Calculated properties

Mg2HgO3 (C2/m) / MACE-MPA-0+D3(BJ) (machine-learned potential) / elastic Debye temperature 367.1 K
Au2AgInSb (P3m1), (11-20) surface, 6.4 Å film / hybrid DFT (HSE06) / work function 4.50 eV
ilmenite-type ZnTiO3 (R-3), (10-11) surface, 8.4 Å film / HISS (remark: doubtful: it includes the strain energy of another functional's geometry) / surface energy 1.23 J/m2
Cl$_4$HgIn$_2$Pb (C2/m) / DFT-PBEsol / energy of formation -0.82 eV/atom
Al$_3$Ga$_2$In$_2$Sb$_7$ (P1) / DFT (r2SCAN) / lattice constant a 4.433 Å / lattice constant b 7.671 Å / lattice constant c 13.31 Å
(100)-oriented CoSi$_2$Zr$_3$ surface (Pnma), slab thickness = 10.5 Å / r²SCAN+rVV10 (remark: doubtful: it includes the strain energy of another functional's geometry) / surface energy 2.07 J/m2
CdIn$_4$P$_4$S (R3m), substitutional Ge on the In site (GeIn) (site 4 of 4), substituted fraction x = 1/16 / DFT-PBEsol (remark: doubtful: the moment doesn't fit the electron count, so bands are partly filled on this k-mesh) / net spin moment of the cell 0.555 μB / largest spin moment on one atom 0.073 μB
MoCo2 (P63/mmc) / DFT (r2SCAN) / bulk modulus 294 GPa